Simulation summary

Formula; Space group; Theory; Remark; ΔE relative to the I-4 configuration [meV per atom]
orthorhombic AlGa2InSb4; No. 42; rSCAN; doubtful: it includes the strain energy of another functional's geometry; 1.964